First-principles data

c-silicon, scandium at an interstitial site (Sc$_{i}$), charge +1, spin 1, about C3v symmetry, nucleus: Si with 4 Si at 2.32 to 2.35 Å, 4.83 Å from the atom with the most spin, mean of 3 alike / r2SCAN on HSE06 geometries (remark: the ground state is unsure) / N↑ − N↓ in the atom's Voronoi cell 0.004 electrons
4H-silicon carbide, hydrogen at an interstitial site (H$_{i}$), 4H polytype, charge 0, spin 1/2, about C3v symmetry, nucleus: Si with 4 C at 1.88 to 1.89 Å, 3.95 Å from the atom with the most spin, mean of 3 alike / PBEsol on HSE06 geometries (remark: this charge is never the stable one) / N↑ − N↓ in the atom's Voronoi cell 0.018 electrons
monoclinic hafnium dioxide (No. 14), hydrogen at an interstitial site paired with hydrogen at an interstitial site (H$_{i}$–H$_{i}$), charge -1, spin 1/2, about Ci symmetry, nucleus: Hf with 2 H at 2.05 to 2.49 Å and 7 O at 2.07 to 2.28 Å, 2.05 Å from the atom with the most spin, mean of 2 alike / DD-PBE0 on HSE06 geometries (remark: this charge is never the stable one) / N↑ − N↓ in the atom's Voronoi cell 0.131 electrons